nickel orthophosphate (space group #64) | Meep, on r2SCAN+U with the gap of HSE06 | wire-grid extinction ratio at 193 nm: 8.9 dB | wire-grid transmittance at 193 nm: 56 %
Y6In2N (space group #225) | Meep, on r2SCAN | wire-grid extinction ratio at 193 nm: 11.2 dB | wire-grid transmittance at 193 nm: 26 %
Ti2B3 (space group #63) | Meep, on r2SCAN | wire-grid extinction ratio at 193 nm: 23.7 dB | wire-grid transmittance at 193 nm: 29 %
ErZrMn4Si4 (space group #123), gap: HSE06, wavelength: 193, period: 100, width: 30, height: 150 | an index that was given by hand (remark: with an index that was given by hand) | wire-grid extinction ratio at 193 nm: 22.0 dB | wire-grid transmittance at 193 nm: 33 % | film's refractive index n at 193 nm: 1.80 | film's extinction coefficient k at 193 nm: 2.54
Ti2VO5 (space group #15), gap: HSE06, wavelength: 193, period: 100, width: 30, height: 200 | Meep, on r2SCAN+U with the gap of HSE06 | wire-grid extinction ratio at 193 nm: 54.5 dB | wire-grid transmittance at 193 nm: 19 %
La3GaSe6 (space group #36), gap: HSE06, wavelength: 193, period: 100, width: 30, height: 150 | an index that was given by hand (remark: with an index that was given by hand) | wire-grid extinction ratio at 193 nm: 30.0 dB | wire-grid transmittance at 193 nm: 27 % | film's refractive index n at 193 nm: 2.13 | film's extinction coefficient k at 193 nm: 1.60
Bi4InSe7 (space group #164) | Meep, on r2SCAN+rVV10 | wire-grid extinction ratio at 193 nm: 6.2 dB | wire-grid transmittance at 193 nm: 20 %
Bi5Se8 (space group F-43m) | Meep, on r2SCAN+rVV10 | wire-grid extinction ratio at 193 nm: 8.7 dB | wire-grid transmittance at 193 nm: 24 %
Bi3TeS2 (space group P-3m1) | Meep, on r2SCAN+D4 | wire-grid extinction ratio at 193 nm: 4.1 dB | wire-grid transmittance at 193 nm: 18 %
TaMnP (space group Pnma) | Meep, on r2SCAN | wire-grid extinction ratio at 193 nm: 27.9 dB | wire-grid transmittance at 193 nm: 28 %
Ho3Cu4Sn4 (space group #71) | Meep, on r2SCAN | wire-grid extinction ratio at 193 nm: 16.3 dB | wire-grid transmittance at 193 nm: 29 %
NaV3O7 (space group #31) | Meep, on r2SCAN+U with the gap of HSE06 | wire-grid extinction ratio at 193 nm: 22.7 dB | wire-grid transmittance at 193 nm: 27 %
Hf3SiO8 (space group #121) | Meep, on r2SCAN with the gap of HSE06 | wire-grid extinction ratio at 193 nm: 0.6 dB | wire-grid transmittance at 193 nm: 93 %
Pd5Se8 (space group F-43m) | Meep, on r2SCAN+rVV10 | wire-grid extinction ratio at 193 nm: 23.5 dB | wire-grid transmittance at 193 nm: 32 %
α-magnesium pyrovanadate | Meep, on r2SCAN with the gap of HSE06 | wire-grid extinction ratio at 193 nm: 33.5 dB | wire-grid transmittance at 193 nm: 30 %
MnIrSi (space group #62) | Meep, on r2SCAN | wire-grid extinction ratio at 193 nm: 26.6 dB | wire-grid transmittance at 193 nm: 28 %